Computed values

When a neutral O atom on C's site in H-covered 3C-SiC(001)-2×1 (1.52 nm² cell) is calculated with RPBE//r²SCAN+rVV10 (remark: r2SCAN+rVV10 missed its lab check; includes a rearrangement of the surface), the energy change on moving the substituent from the eighth atomic layer to the second (negative if favourable) is -0.46 eV, the segregation energy from the eighth atomic layer to the fourth atomic layer (between the dimer rows) (negative if favourable) is 0.16 eV, the segregation energy from the eighth atomic layer to the fourth atomic layer (under a dimer row) (negative if favourable) is 0.33 eV and the segregation energy from the eighth atomic layer to the sixth atomic layer (negative if favourable) is 0.05 eV.

We ran rev-vdW-DF2 on the band of the symmetric Si-H stretch of SiH3 bonded to Si (one mode per cell) at the reacting site after the step SiH3Cl(g) → SiH3* + Cl* (at the two atoms of one dimer (bare Si and bare Si)) on otherwise H-terminated Si(001)-2×1 (2.4 nm² surface cell) (remark: the product may have lower forms) and found that its average length of the stretching bonds is 1.497 Å.